Computed values

| Crystal | System | Functional | Remark | Mean Cl-Si ICOHP (added Cl bonded to 1 Si) [eV] | Mean Cl-Si bond order ICOBI (added Cl bonded to 1 Si) |
|---|---|---|---|---|---|
| Si0.5Ge0.5(100)-(2×1), with one H on each dimer atom, after adsorbing 3.3 HCl per nm² | 1.23 nm² cell | r²SCAN+rVV10 | a rebuilt layer, which a real surface needn't reach; from a provisional projection; one random arrangement of the alloy | -7.28 | 0.89 |
| initially bare α-quartz SiO2(0001), closed by siloxane bridges, after replacing 0.7 O per nm² by 2 Cl each | 1.44 nm² cell | r²SCAN+rVV10 | from a provisional projection | -8.45 | 0.90 |
| Cl-covered Si(100) at 3.4 Cl atoms/nm², starting from the clean p(2×2) buckled-dimer surface | 1.18 nm² cell | r²SCAN+rVV10 | from a provisional projection | -7.13 | 0.90 |
| initially clean beta-Si3N4(10-10) after adsorption of 4.5 × 10¹⁴ HCl molecules/cm² | 1.32 nm² cell | r²SCAN+rVV10 | a rebuilt layer, which a real surface needn't reach; from a provisional projection | -7.53 | 0.85 |